Simulation summary

According to PBEsol+D3(BJ), InZnF5 (space group C2/c) has a calculated widest DOS gap near the Fermi level EF of 2.918 eV and a calculated HOMO-LUMO energy gap ΔEHL of 2.918 eV. At the DFT-r2SCAN level, Ni2CoV2Si4(11-20) surface (space group P3m1) (3.8 Å film) shows a near-Fermi-level density of states (DOS, window half-width ≈ 0.2 eV) of 0.473 states/eV per atom, a spin polarization near EF of 37.17 % and a maximum site-projected spin moment of 2.254 Bohr magnetons. At the DSH level, a neutral Sn-site vacancy (V_Sn) in SnGe3Si2N8 (space group R-3m) (56-atom cell) shows a net μ_spin per cell of 4 Bohr magnetons and a maximum site-projected spin moment of 0.487 Bohr magnetons. At the DFT-r2SCAN level, Mo2NbVO10 (space group P4mm) shows a near-Fermi-level density of states (DOS, window half-width ≈ 0.4 eV) of 0.257 states/eV per atom, a spin polarization near EF of -9.91 % and a maximum site-projected spin moment of 0.657 Bohr magnetons. According to DFT-r2SCAN, In2Ag3Ca2(001) surface (space group C2/m) (6.5 Å film) has a surface energy per unit area of 0.84 J m⁻². According to DFT-r2SCAN, a Sn atom occupying a Bi lattice site (Sn_Bi) in Sr4PBiO (space group I4mm) (1 in 5) has a calculated widest DOS gap near the Fermi level EF of 1.197 eV and a calculated HOMO-LUMO energy gap ΔEHL of 0.000 eV. At the DFT-r2SCAN level, a Cu atom occupying a Ni lattice site (Cu_Ni) (next to 9 Ni and 3 Pd) in Ni3Pd3Co4 (space group P3m1) (11.1% Cu) shows a lattice constant a of 2.603 Å, a cell length c of 20.76 Å, an average distance from the impurity site to the 12 nearest atoms of 2.584 Å and a ΔV/V (per-atom volumes) of 0.142 %. According to DFT-PBEsol, IrCeGe3(100) surface (space group I4mm) (8.7 Å film) has a surface energy per unit area of 1.15 J m⁻². At the DFT-r2SCAN level, a N atom occupying an O lattice site (N_O) in BiY2O2 (space group I4/mmm) (1 in 10) (remark: doubtful) shows a near-Fermi-level density of states (DOS, window half-width ≈ 0.4 eV) of 0.135 states/eV per atom. At the r2SCAN+D4 level, a Ce atom occupying a Th lattice site (Ce_Th) in a sheet of Th2S2SeH2 (25% Ce) (remark: doubtful) shows an EA of 6.20 eV. According to DFT-PBEsol, Y6CuBi2 (space group P31m) (remark: doubtful: two programs disagree under PBEsol) has a near-Fermi-level density of states (DOS, window half-width ≈ 0.4 eV) of 1.210 states/eV per atom. At the DFT-PBEsol level, As substituting for Se in Cu2PdGeSe4 (space group I-42m) (1 in 16) shows a near-Fermi-level density of states (DOS, window half-width ≈ 0.4 eV) of 0.520 states/eV per atom.